Calculated properties

CrF₆Ta in #139; DFT (PBEsol); length of lattice vector a: 5.820 Å; c lattice constant: 8.236 Å; mass density: 4.131 g/cm³; mean distance to the closest neighbouring atom: 1.977 Å